compound  space group  functional  bulk elastic modulus [GPa]
Zr6C5  C2/c  r²SCAN  192